Simulation summary

VCrRu₂ [#123]
functional: PBEsol+SOC
remark: doubtful: the cell and its end members may not have kept one structure
enthalpy of mixing ΔH_mix from the Pm3̄m end members VRu and CrRu: -26.43 meV atom⁻¹